Simulation summary

CuAs$_{2}$Cl in No. 160 by DD-r2SCANH with spin-orbit coupling → theoretical energy gap 1.31 eV
wolframite-type scandium tantalate in No. 13 by an optimally tuned hybrid (PBE-based) → optimally tuned short-range exact-exchange fraction 25.3 %, spread of the Wannier function used for tuning 1.07 Å²